{"compound": "ScMn5Al7", "space_group": "Imm2", "method": "r²SCAN", "Fermi-level DOS projected onto Sc 3d orbitals (per eV per Sc atom)": 0.58, "Fermi-level DOS projected onto Mn 3d orbitals (per eV per Mn atom)": 0.80, "Fermi-level DOS projected onto Al 3p orbitals (per eV per Al atom)": 0.20}
{"compound": "CaIn2Ga", "space_group": "P4/mmm, No. 123", "method": "r²SCAN", "ε2^inter(3 eV)": 4.9, "ε2^inter(5 eV)": 4.3}
{"compound": "Cu2GaAl2", "space_group": "Pmmn, No. 59", "method": "r²SCAN", "remark": "metallic, and in good metals electrons carry most of the heat", "Pugh ratio (K/G)": 1.71, "longitudinal elastic wave velocity (vl) [km/s]": 5.90, "vt [km/s]": 3.38, "average speed of sound [km/s]": 3.76, "TD [K]": 458, "κ_min [W/mK]": 1.2}
{"compound": "Rb2Li3Cl5", "space_group": "Immm", "method": "r²SCAN + SOC", "magnitude of the valence-band spin splitting [meV]": 0.00, "valence-band spin-splitting constant [eV Å]": 0.00, "spin splitting ΔCB [meV]": 0.00, "coefficient α of the linear-in-k spin splitting in the conduction band [eV Å]": 0.00}
{"compound": "NbVMn2", "space_group": "P4/mmm", "method": "r²SCAN", "ħω_p (intraband, unscreened) [eV]": 5.46, "minimum unscreened plasma energy over polarizations [eV]": 5.29, "energy of the lowest plasmon mode [eV]": 11.52, "solar absorptance αs (opaque) [%]": 43, "visible light transmittance of a 10 nm film [%]": 24, "hyperbolic window width [eV]": 0.00}
{"compound": "2H-chromium diselenide", "method": "r²SCAN+rVV10", "Pugh ratio (K/G)": 1.69, "longitudinal elastic wave velocity (vl) [km/s]": 3.46, "vt [km/s]": 1.99, "average speed of sound [km/s]": 2.21, "TD [K]": 242, "κ_min [W/mK]": 0.56}
{"compound": "Tl2OsBr2Cl4", "space_group": "C2/m, No. 12", "method": "r²SCAN+rVV10", "Neel temperature [K]": 37, "magnetic ordering temperature in the mean-field approximation [K]": 51, "asymptotic Curie temperature [K]": -64, "magnon bandwidth W [meV]": 17, "spin-wave velocity along the fastest direction [km/s]": 12, "lowest magnon propagation speed [km/s]": 5.9}
{"compound": "La4ZnSe2S", "space_group": "P2/m, No. 10", "method": "r²SCAN+rVV10", "ρ × λ (worst axis) [×10⁻¹⁶ Ω m²]": 43.2}